First-principles data

According to r2SCAN+rVV10, K8H3O (R-3m, #166) has an exfoliation energy per unit area without the van der Waals term of 28.7 meV Å⁻².